Computed values

At the r2SCAN-L level, the (110) surface of PtNiSb4 in P2/m (9.5 Å film) (remark: doubtful: it includes the strain energy of another functional's geometry) shows a surface energy of 0.62 J/m2. At the HSE12 level, tetragonal Sc5Pd4Au(1 1 0) surface in P4/mmm (t_film = 9.2 Å) shows a work function of 3.50 eV.